First-principles data

DFT (PBEsol) gives the magnesium tungsten nitride Mg₃W₇N₁₂ (P3̄1m, #162) a calculated band gap of 0.00 eV. DFT (r2SCAN) predicts that intermetallic NbV₂Mn₄Ga (I4/mmm, #139) has a formation energy of -0.17 eV/atom. r2SCAN+rVV10 predicts that the yttrium molybdenum oxide Y₂MoO₇ (P2₁/c, #14) has a calculated band gap of 0.96 eV. DFT (r2SCAN) predicts that intermetallic Hf₂Ta₄W₇ (R3̄m, #166) has a bulk modulus of 239 GPa. r2SCAN+rVV10 gives CrSi₂O₂N₃ (Imm2, #44) a magnetic moment of 0.00 μB/atom. DFT (r2SCAN) gives a (001)-oriented intermetallic MnIrPt surface (P4mm, #99) a surface energy of 2.28 J/m2. r2SCAN+U+rVV10 gives CsMn₄NCl₆ (F4̄3m, #216) a calculated least direct gap of 3.06 eV. r2SCAN+rVV10 gives SnOS (Pnma, #62) a formation energy of -1.07 eV/atom. DFT (r2SCAN) gives the zirconium vanadium germanide ZrVGe (P6̄2m, #189) a calculated band gap of 0.00 eV. r2SCAN+U gives the magnesium beryllium oxide MgBe₄O₅ (Cmc2₁, #36) a formation energy of -2.99 eV/atom. DFT (PBEsol) gives the (112̄3) facet of lanthanum ruthenium germanide La₂Ru₃Ge (R3̄m, #166) a work function of 3.25 eV. DFT (r2SCAN) predicts that KBaNbMoO₆ (Fddd, #70) has a formation energy of -2.72 eV/atom. DFT (r2SCAN) gives the magnesium beryllium oxide Mg₂BeO₃ (C2/c, #15) a density of 2.98 g/cm³, an energy above competing phases of 132 meV/atom and a cohesive energy of 5.47 eV/atom. r2SCAN+rVV10 gives AlAsF6 (R-3) a volume of 11.8 Å³/atom. DFT (r2SCAN) gives the tantalum cobalt boride Ta₃CoB₄ (Pmmm, #47) a magnetic moment of 0.00 μB/atom. derived from diffusion Monte Carlo on cohesion (with LDA's fixed nodes) and from the RPA on formation and cohesion (on r2SCAN's orbitals) gives antifluorite sodium oxide a shortfall of the RPA's cohesive energy of 0.12 eV per atom. r2SCAN+rVV10 gives LaYNi2Te5 (P1) a magnetic moment of 0.02 μB/atom. DFT (r2SCAN) gives intermetallic YRhHgZn₃ (R3m, #160) a magnetic moment of 0.00 μB/atom. hybrid DFT (HSE06) predicts that Cs₃RbGeSi₃ (P4̄3n, #218) has a calculated band gap of 1.99 eV. DFT (r2SCAN) gives intermetallic FeRu (Pm3̄m, #221) (non-spin-polarized) a volume of 12.0 Å³/atom. DFT (r2SCAN) gives the calcium palladium silicide CaPd₄Si₂ (P4₂/mnm, #136) a calculated band gap of 0.00 eV. r2SCAN+U predicts that the calcium vanadium oxide CaV₂O₅ (Pmmn, #59) has a bulk modulus of 80 GPa. DFT (r2SCAN) predicts that SrSc2SiO6 (Cmc21) has a density of 3.92 g/cm³, an energy above competing phases of 98 meV/atom and a cohesive energy of 6.62 eV/atom. r2SCAN+U gives SrTiO2 (P4/nmm) a largest atomic moment of 1.71 μB, a magnetisation of 0.00 T, a size of the spin polarisation at Fermi level of 0.00 % and a lead of parallel spins over the best other order of -108 meV per magnetic atom. r2SCAN+rVV10 gives the copper tin oxide CuSn₂O₃ (P1̄, #2) a calculated band gap of 0.48 eV. hybrid DFT (HSE06) predicts that MgBe3TiB3P3O18 (P-6c2) has a formation energy of -2.62 eV/atom. DFT (r2SCAN) predicts that Ti6FeC7 (R-3) has a volume of 9.9 Å³/atom. r2SCAN+rVV10 predicts that the potassium thallium yttrium telluride KTl₈YTe₆ (I4/m, #87) has a shear modulus of 14.9 GPa and a Young's modulus of 37 GPa. DFT (r2SCAN) predicts that LiFe2Pd3Al6 (C2/m) has a density of 6.14 g/cm³, an energy above competing phases of 26 meV/atom, a cohesive energy of 4.31 eV/atom and a states at Fermi level of 0.34 per eV per atom. DFT (r2SCAN) predicts that Cu2Au4O3 (P-4m2) has a largest atomic moment of 0.26 μB, a magnetisation of 0.00 T, a size of the spin polarisation at Fermi level of 0.00 % and a lead of parallel spins over the best other order of -6 meV per magnetic atom. DFT (r2SCAN) gives the calcium zirconium carbide CaZr₅C₃ (Cm, #8) a formation energy of -0.52 eV/atom. r2SCAN+rVV10 predicts that CuS2 (P2/m) has a magnetic moment of 0.00 μB/atom.